Simulation summary

[r2SCAN] Np2MnNa3N6 (space group C2/m, monoclinic): E_above_hull = 27 meV per atom
[r2SCAN] Mn5NbTi4 (space group P4/mmm, tetragonal): E_above_hull = 18 meV per atom
[r²SCAN+rVV10] NpCdI6 (space group P-31m, trigonal): E_above_hull = 32 meV per atom
[r2SCAN] Sn2K (space group P6_3/mmc, hexagonal): E_above_hull = 57 meV per atom
[r2SCAN] Sm2OS2 (space group P21/c): E_above_hull = 4 meV per atom
[r2SCAN] Ti2CoAl (space group I4/mmm): E_above_hull = 49 meV per atom, cohesive energy = 4.82 eV per atom, D(EF) = 0.64 per eV per atom, unrenormalised electronic heat capacity coefficient = 6.04 mJ/(mol K²), calculated density = 5.17 g/cc
[r2SCAN] Fe5USi3 (space group P4/mmm, tetragonal): E_above_hull = 18 meV per atom, cohesive energy = 5.07 eV per atom, D(EF) = 0.69 per eV per atom, unrenormalised electronic heat capacity coefficient = 14.58 mJ/(mol K²), calculated density = 8.21 g/cc, ΔEf with SOC = -0.319 eV per atom
[r2SCAN] Co2Sm3Ge3 (space group Cmcm, orthorhombic): E_above_hull = 45 meV per atom